With LDA, we obtain for NbMo3WAl (space group Cm) (remark: doubtful: it includes the strain energy of another functional's geometry) a mixing enthalpy with respect to C2/m Mo4WAl and C2/m Nb4WAl of -6.020 meV/atom.
With r²SCAN-L, we obtain for Nb2Mo2WAl (space group Cm) (remark: doubtful: it includes the strain energy of another functional's geometry) a mixing enthalpy with respect to C2/m Mo4WAl and C2/m Nb4WAl of -4.513 meV/atom.